The ligand transfer F* + BCl3 → Cl* + BFCl2, which hands Cl to a top Al atom (originally bonded to 6 F; already with 2 Cl in place of as many F) on six-coordinate site of α-AlF3(01-12) (1.92 nm² surface cell) was studied in rev-vdW-DF2//r2SCAN+rVV10 (remark: not checked against measurements; the product has a lower form), where its reaction energy (from the separated reactants to the separated products) equals 1.95 eV and its desorption energy of the gaseous product equals 0.37 eV.
Within r2SCAN on r2SCAN+rVV10 geometries, the reaction Si-O + HF → Si-F + H-O of one molecule with one Si-O bond in amorphous SiOCN with 11% H (modelled as Si40O40N18C10H14) (at one 1.63 Å bond picked as typical, with the attacked Si bonded to 2 O, 1 N and 1 C, and the leaving O to 2 Si at an angle of 126° to the bond) (remark: the same calculation in r2SCAN+rVV10 missed its lab check on reaction energies; the glass is a bond-switching model; the attacked bond doesn't fully break) is found to have a reaction energy (from the free gas and the empty glass, negative if favourable) of 0.63 eV.
dissociation of adsorbed SiBr2Cl into SiBrCl* and Br* on Si-terminated C54 TiSi2(111) was studied in r2SCAN+rVV10//rev-vdW-DF2 (remark: not checked against measurements), where its reaction energy (each species adsorbed separately) equals -0.06 eV.
the elementary step SiH2CH3* + * → CH3* + SiH2* on Si-terminated Mo5Si3(110) was studied in optB88-vdW//rev-vdW-DF2 (remark: not checked against measurements), where its reaction energy (each species adsorbed separately) equals 0.50 eV.
Within HSE06-D3(BJ)//r2SCAN+rVV10, the etch step HBr(g) → Br (on 1 Al) + H (on 1 N) (HBr splitting its H-Br bond, starting over Al and N) on (10-10) face of AlN with no preadsorbed species (0.93 nm² surface cell) (remark: not checked against measurements) is found to have a reaction energy (from the separated reactants to the product) of -3.65 eV.
NH* + O* → OH* + N* on the silicon-terminated (10-12) surface of TaSi2 was studied in optB88-vdW//rev-vdW-DF2 (remark: not checked against measurements; the surface itself rearranges), where its reaction energy (each species adsorbed separately) equals 1.04 eV.
Within HSE06-D3(BJ)//r2SCAN+rVV10, the reaction NH2* + aniline → NHPh* + NH3 on α-cristobalite SiO2(101) with 4.9 NH2 per nm² (1.63 nm² cell) (remark: not checked against measurements; the slab has a lower form; the surface is metastable, as it has a lower form) is found to have a reaction energy (from the separated reactants to the adsorbed products) of -0.76 eV, a reaction energy (from the separated reactants to the separated products) of -0.32 eV and a desorption energy of the gaseous product of 0.44 eV.
Within optB88-vdW//r2SCAN+rVV10, the reaction [C4H10N]* + MoCl5 → Cl* + [C4H10N]MoCl4 at a full inhibitor layer of butylamine (bound by BuNH2 → C4H10N* + ½ H2; 5.6 per nm²) on bare TiN(100) (1.78 nm² cell) (remark: not checked against measurements; the separated products may be too high) is found to have a reaction energy (from the separated reactants to the separated products) of -0.87 eV.